Computed values

amorphous In-Ga-Zn oxide (In:Ga:Zn = 3:2:1), Zn atom (with a share of the trapped electrons; neighbours O at 1.94, 2.00 and 2.19 Å; nearest metal Ga at 2.53 Å; 1.48 Å from the defect) at an O vacancy (charge 0; the missing O was bonded to 1 In, 1 Ga and 1 Zn; nearest metals Zn at 1.5 Å, Ga at 1.7 Å, In at 2.5 Å, In at 3.1 Å and Ga at 3.4 Å); LAK ΔSCF on r2SCAN geometries (remark: not checked against measurements; a learned potential made the glass); Zn 2p core-level binding energy shift relative to the Zn average in the defect-free film 0.27 eV
wurtzite AlN [P63mc], Cd on Al's site, charge +1, spin 1, about C1 symmetry, nucleus: Al with 4 N at 1.87 to 1.89 Å, 1.89 Å from the atom with the most spin, the higher in isotropic coupling's size of 2 such; PBEsol on HSE06 geometries (remark: the isotropic part lacks core polarization); isotropic component of the aluminum-27 hyperfine interaction -9.69 MHz; ²⁷Al anisotropic hyperfine constant b (A∥ = a + 2b) 0.54 MHz